Calculated properties

r2SCAN+rVV10 gives the reaction O-H* + SiMe(NMe2)3 → O-SiMe(NMe2)2* + HNMe2 (first ligand exchange) on α-cristobalite SiO$_2$(101) surface with 4.9 single silanol groups/nm² (1.63 nm² cell) (remark: this method missed its lab check on barriers) a ΔE‡ relative to the adsorbed reactants of 0.61 eV, an E$_{TS}$ relative to the separated reactants of -0.46 eV, a transition-state energy relative to the adsorbed products of 0.99 eV and an effective barrier with desorption included (largest climb from any state to a later one along the reaction path) of 0.61 eV.